Boltzmann equation in PET-MAD, on a structure that the potential relaxed and DFT didn't run on LiRhF4 in Cmmm, temperature: 300 finished: coherence (tunnelling) conductivity normalised to total κL at 300 K (BTE, MLIP force constants) = 2 %, relative weight of the four-phonon channel in the scattering of phonons that carry heat, from MLIP-based Boltzmann transport at 300 K = 19 %, phonon mean free path at 50% cumulative lattice thermal conductivity at 300 K (BTE, machine-learning potential) = 14.8 nm
Boltzmann equation in PET-MAD, on a structure that the potential relaxed and DFT didn't run on trigonal ZnMg2F6 in P321, temperature: 300 finished: coherence (tunnelling) conductivity normalised to total κL at 300 K (BTE, MLIP force constants) = 16 %, relative weight of the four-phonon channel in the scattering of phonons that carry heat, from MLIP-based Boltzmann transport at 300 K = 4 %, phonon mean free path at 50% cumulative lattice thermal conductivity at 300 K (BTE, machine-learning potential) = 32.0 nm
Boltzmann equation in PET-MAD, on a structure that the potential relaxed and DFT didn't run on orthorhombic OsS2 in Pnnm, temperature: 300 finished: coherence (tunnelling) conductivity normalised to total κL at 300 K (BTE, MLIP force constants) = 0.0 %, relative weight of the four-phonon channel in the scattering of phonons that carry heat, from MLIP-based Boltzmann transport at 300 K = 7 %, phonon mean free path at 50% cumulative lattice thermal conductivity at 300 K (BTE, machine-learning potential) = 101.6 nm
Boltzmann equation in PET-OMat, on a structure that the potential relaxed and DFT didn't run on Er2BiIn3O9 in P63cm, temperature: 300 finished: coherence (tunnelling) conductivity normalised to total κL at 300 K (BTE, MLIP force constants) = 8 %, relative weight of the four-phonon channel in the scattering of phonons that carry heat, from MLIP-based Boltzmann transport at 300 K = 8 %, phonon mean free path at 50% cumulative lattice thermal conductivity at 300 K (BTE, machine-learning potential) = 58.0 nm
Boltzmann equation in PET-OMat, on a structure that the potential relaxed and DFT didn't run on cubic NiZrSi in F-43m, temperature: 300 finished: coherence (tunnelling) conductivity normalised to total κL at 300 K (BTE, MLIP force constants) = 1 %, relative weight of the four-phonon channel in the scattering of phonons that carry heat, from MLIP-based Boltzmann transport at 300 K = 4 %, phonon mean free path at 50% cumulative lattice thermal conductivity at 300 K (BTE, machine-learning potential) = 95.7 nm
Boltzmann equation in PET-MAD, on a structure that the potential relaxed and DFT didn't run on beta-Cd3TeO6, temperature: 300 finished: coherence (tunnelling) conductivity normalised to total κL at 300 K (BTE, MLIP force constants) = 8 %, relative weight of the four-phonon channel in the scattering of phonons that carry heat, from MLIP-based Boltzmann transport at 300 K = 12 %, phonon mean free path at 50% cumulative lattice thermal conductivity at 300 K (BTE, machine-learning potential) = 53.2 nm
Boltzmann equation in PET-MAD, on a structure that the potential relaxed and DFT didn't run on orthorhombic Li2Ge2O5 in Pmn2_1, temperature: 300 finished: coherence (tunnelling) conductivity normalised to total κL at 300 K (BTE, MLIP force constants) = 7 %, relative weight of the four-phonon channel in the scattering of phonons that carry heat, from MLIP-based Boltzmann transport at 300 K = 4 %, phonon mean free path at 50% cumulative lattice thermal conductivity at 300 K (BTE, machine-learning potential) = 33.1 nm
Boltzmann equation in PET-OMat, on a structure that the potential relaxed and DFT didn't run on hexagonal USr2N3Br in P6_3/mmc, temperature: 300 finished: coherence (tunnelling) conductivity normalised to total κL at 300 K (BTE, MLIP force constants) = 3 %, relative weight of the four-phonon channel in the scattering of phonons that carry heat, from MLIP-based Boltzmann transport at 300 K = 11 %, phonon mean free path at 50% cumulative lattice thermal conductivity at 300 K (BTE, machine-learning potential) = 25.5 nm
Boltzmann equation in PET-MAD, on a structure that the potential relaxed and DFT didn't run on Rb2Cu2ZrTe4 in P42/mcm, temperature: 300 finished: coherence (tunnelling) conductivity normalised to total κL at 300 K (BTE, MLIP force constants) = 9 %, relative weight of the four-phonon channel in the scattering of phonons that carry heat, from MLIP-based Boltzmann transport at 300 K = 15 %, phonon mean free path at 50% cumulative lattice thermal conductivity at 300 K (BTE, machine-learning potential) = 21.6 nm
Boltzmann equation in PET-MAD, on a structure that the potential relaxed and DFT didn't run on tetragonal W2LaRbO8 in I-4, temperature: 300 finished: coherence (tunnelling) conductivity normalised to total κL at 300 K (BTE, MLIP force constants) = 14 %, relative weight of the four-phonon channel in the scattering of phonons that carry heat, from MLIP-based Boltzmann transport at 300 K = 8 %, phonon mean free path at 50% cumulative lattice thermal conductivity at 300 K (BTE, machine-learning potential) = 13.3 nm
Boltzmann equation in PET-MAD, on a structure that the potential relaxed and DFT didn't run on hexagonal Y3AgSiSe4S3 in P6_3, temperature: 300 finished: coherence (tunnelling) conductivity normalised to total κL at 300 K (BTE, MLIP force constants) = 20 %, relative weight of the four-phonon channel in the scattering of phonons that carry heat, from MLIP-based Boltzmann transport at 300 K = 8 %, phonon mean free path at 50% cumulative lattice thermal conductivity at 300 K (BTE, machine-learning potential) = 14.4 nm, lattice thermal conductivity along the a axis at 300 K from the Boltzmann transport equation with a machine learning interatomic potential = 0.92 W m⁻¹ K⁻¹, κph,b (300 K, MLIP + BTE) = 0.92 W m⁻¹ K⁻¹, c-axis phonon thermal conductivity κph at T = 300 K (Boltzmann transport equation, MLFF) = 1.44 W m⁻¹ K⁻¹
Boltzmann equation in PET-MAD, on a structure that the potential relaxed and DFT didn't run on orthorhombic CuAc2RbTeSe3 in Cmcm, temperature: 300 finished: coherence (tunnelling) conductivity normalised to total κL at 300 K (BTE, MLIP force constants) = 15 %, relative weight of the four-phonon channel in the scattering of phonons that carry heat, from MLIP-based Boltzmann transport at 300 K = 16 %, phonon mean free path at 50% cumulative lattice thermal conductivity at 300 K (BTE, machine-learning potential) = 14.8 nm